First-principles data

formula; space group; system; theory; result
wurtzite CdO; -; (10-10) biaxial strain, ε = +3%; PBEsol; "strain energy per atom 6.998 meV per atom; average of the two in-plane principal stresses (tension taken as positive) 2.432 GPa"
stannite-type Cu2HgSnTe4; -; shear strain of +0.75% between the [110] and [001] directions; PBEsol; "strain energy per atom 0.143 meV per atom; τ_shear 0.207 GPa"
Rb2MgCdF6; Fm-3m; +2.25% biaxial strain in the (001) plane; SevenNet-l3i5 (machine-learned potential); "strain energy per atom 5.679 meV per atom; average of the two in-plane principal stresses (tension taken as positive) 2.417 GPa"
trigonal LaPtSbO6; P312; (0001) biaxial strain, ε = +0.8%; LDA; "strain energy per atom 1.299 meV per atom; average of the two in-plane principal stresses (tension taken as positive) 2.028 GPa"
hexagonal Hf2SiO; P63/mmc; (0001) biaxial strain, ε = +1.5%; HSE06; "strain energy per atom 5.140 meV per atom; average of the two in-plane principal stresses (tension taken as positive) 3.471 GPa"
CuInTe2; I-42d; -1.5% biaxial strain in the (110) plane; r²SCAN; "strain energy per atom 3.940 meV per atom; average of the two in-plane principal stresses (tension taken as positive) -1.400 GPa"
tetragonal MgTl2SiTe4; I-42m; ε_[100] = +3%, uniaxial; PBEsol; "strain energy per atom 2.165 meV per atom; σ_uniaxial (tensile > 0) 0.750 GPa"
Cu; -; uniaxial strain ∥ [001]: +2%, transverse dimensions constant; PET-OMAD-S (machine-learned potential); "strain energy per atom 2.591 meV per atom; σ_uniaxial (tensile > 0) 3.579 GPa"